Simulation summary

## W [Im-3m], ordered alloy with Te on 1 of 16 W sites, neutral W15Te cell of symmetry Pm-3m, in tension along [100], other stresses relaxed
PBEsol results
true stress at 1% tensile strain: 3.05 GPa
true stress at 2.5% tensile strain: 7.15 GPa
true stress at 5% tensile strain: 13.1 GPa
true stress at 7.5% tensile strain: 18.0 GPa
true stress at 10% tensile strain: 21.3 GPa
true stress at 12.5% tensile strain: 22.5 GPa

## one Cs atom on free-standing monolayer 1H-WSe2 with a vacancy of one W and three of its Se neighbours (cut from the upper face)
r²SCAN+rVV10 results
remark: not checked against measurements; the saddle is unconfirmed
top-to-bottom penetration barrier (Eb) from the as-landed adsorbed state: 4.24 eV
energy barrier for penetration through the sheet from below, measured from the landing site: 4.23 eV

## pre-reaction complex of the gas-phase ligand exchange TaHF4 + AlH3 → TaH2F3 + AlH2F, S = 0
PBE0-D3(BJ)//ωB97X-D3(BJ) results
remark: not checked against measurements
H(298 K) − ΣH(free reactants, 298 K): -111.2 kJ/mol

## a-In2O3, O atom (bonded to 4 In; 3.65 Å from the defect) at interstitial H (charge -1; as H on metal; nearest metals In at 1.8 Å, In at 2.0 Å, In at 3.1 Å, In at 3.2 Å and In at 3.2 Å)
r2SCAN results
remark: not checked against measurements; a learned potential made the glass; usually not the lowest form at this charge; without the cell's charged background, about 0.2 eV higher per unit of positive charge; with the core hole its sign may differ
O 1s binding energy shift in the initial-state approximation, relative to the O mean in the pristine film: -0.33 eV
initial-state O 1s core-level binding energy shift relative to the same atom in the defect-free structure: 0.06 eV

## wurtzite GaN, Ca dopant on a Ga site paired with a P dopant on a N site, μ_tot(q = +1) = 0 μB, μ_tot(q = 0) = 1 μB, q = 0 in a metastable atomic configuration
HISS + one-dimensional multiphonon theory with HSE06 coupling results
remark: a lower electronic state was found; the carrier changes its orbital on the way; one vibration describes it poorly; such values missed their lab check badly, and real capture can be far faster
hole capture cross section by direct multiphonon emission at 300 K for the defect in charge state 0: 7.2e-18 cm²

## gaseous AlH2F, name: fluorodihydridoaluminium
binary-encounter-Bethe (BEB) theory on G0W0 levels//ωB97X-D3(BJ) results
remark: not checked against measurements
incident electron energy at maximum ionization cross section: 78 eV

## F⁻ attack on a SiF3-OSi(OH)3 cluster representing SiO2 with Si–O bond rupture in aqueous medium, without additional explicit water molecules, etchant 1 mol L⁻¹, associative route
ωB97M-V/C-PCM//B3LYP-D4 results
remark: this method missed its lab check; with so few waters the separated reactants lie too high, so the etchant seems too reactive
Gibbs energy change ΔG for forming the prereaction complex from the separated reactants at 25 °C: -47.5 kJ/mol
Gibbs free energy of the first transition state (Si-F bond formation) relative to the separated reactants at 25 °C: -43.6 kJ/mol
ΔG(separated reactants → intermediate adduct) at 25 °C: -112.1 kJ/mol
relative Gibbs energy of the post-reaction complex (25 °C, separated reactants as zero): 53.6 kJ/mol

## reaction AlH(CH3)2* → AlH(CH3)* + CH3* on Al/Ni-terminated NiAl(110) precovered with 1.2 iPr-dad per nm², 1.64 nm² cell, iPr-dad: 1,4-diisopropyl-1,4-diazabutadiene
harmonic transition-state theory on r²SCAN+rVV10//rev-vdW-DF2 results
remark: the same calculation in rev-vdW-DF2 missed its lab check on clean surfaces' barriers
log10 of the forward rate constant in s⁻¹ at 200 °C: 7.0
log10 of the forward rate constant in s⁻¹ at 300 °C: 7.9
log10 of the forward rate constant in s⁻¹ at 400 °C: 8.5
log10 of the reverse reaction rate per site in s⁻¹ at unit coverages and 300 °C: 11.2
log10 of the probability of reaction per impinging gas molecule at 300 °C, provided the layer does not block it: 0.0

## HfF4 (100), ligand transfer F* + BCl3 → Cl* + BFCl2, which hands Cl to a top Hf atom (originally bonded to 6 F; already with 1 Cl in place of as many F), 1.52 nm² supercell
r²SCAN+rVV10 results
remark: not checked against measurements
E_ads before reaction (negative = bound): -0.62 eV
reaction energy ΔE = E(separated products) − E(separated reactants): -0.07 eV
energy of the adsorbed products relative to the separated reactants, before desorption: -0.47 eV
E_des(product): 0.40 eV

## F/a-SiO2 at 4.1 F atoms nm⁻², C atom (bonded to 2 H, C and Si) of intact adsorbed (3-aminopropyl)triethoxysilane, at a coverage of 0.69/nm²
HSE06 ΔSCF on r²SCAN+rVV10 geometries results
remark: its lab check passed, but had no case like this; one small patch, and a learned potential made the glass; the surface is metastable, as it has a lower form
C 1s binding energy (referenced to the vacuum level of the adsorbate-free surface, calibrated to one measured line): 289.92 eV

## interstitial H in amorphous In-Al-Zn oxide (In:Al:Zn = 3:1:2)
HSE06 results
remark: a learned potential made the glass; not checked against measurements; in r2SCAN it would probably ionise first at some sites; a larger cell would probably lower r2SCAN's barrier at most sites
σ of the lowest single-hop energy barrier over sites, metal-bound H → hydroxyl, charge -1: 0.47 eV

## 2H-WSe2, Cl dopant on a Se site paired with a vacant Se site, 2H stacking, experimental cell dimensions, defect charge +1, trigonal C3v configuration
RPBE results
average distance between the defect Cl atom and 3 neighboring W atoms: 2.437 Å

## the aqueous equilibrium [RuI(H2O)5]²⁺ + I⁻ ⇌ [RuI2(H2O)4]⁺ + H2O
PBE0-D3(BJ)/SMD//B3LYP-D4 with no outer waters results
remark: the same calculation in ωB97M-V/SMD missed its lab check; the method's mean absolute error on like measurements is 10.0 log units
decadic logarithm of the complexation constant at 25 °C: 9.8

## TS for the homogeneous vapor-phase exchange of ligands that converts Co(CH2CHCH2)(CO)3 and SiH(CH3)3 into CoH(CO)3 and Si(CH2CHCH2)(CH3)3, singlet PES
ωB97X-D3(BJ) results
Co···C separation in the bond undergoing cleavage: 2.18 Å
Mayer bond index of the breaking Co···C bond: 0.45
Si···H separation in the bond undergoing cleavage: 2.90 Å
Mayer bond index of the breaking Si···H bond: 0.00
Co···H separation in the nascent bond: 1.47 Å
Co–H Mayer bond order (forming bond): 0.75

## clean Cu(111) surface, N atom (bonded to 2 C and Ge; N-C 1.44 to 1.45 Å, N-Ge 1.82 Å; one of 2 alike) of intact adsorbed Ge(NMe2)4, at a coverage of 1.14/nm²
RPBE ΔSCF on r²SCAN+rVV10 geometries results
remark: its lab check passed, but had no case like this; the hole is probably overscreened in this small cell
BE(N 1s) relative to the Fermi edge with single-line experimental calibration: 399.42 eV

## H-Ge(110) surface with each top Ge atom singly terminated, etch step (*Ge)(*GeH)GeF2 → the surface without it + GeF2(g) (GeF2 leaving; once the site has reacted with 1 HF), cell area 1.36 nm²
RPBE//r²SCAN+rVV10 results
remark: r2SCAN+rVV10 missed its lab check on desorption
reaction energy ΔE with the products at infinite separation: -0.11 eV
E_des of the gaseous product: -0.22 eV